Formula & Space group & Theory & Remark & Electron band mass [m0] \\
\hline
Al₅NP₄ & I4̄, No. 82 & MGGAC & doubtful & 0.32 \\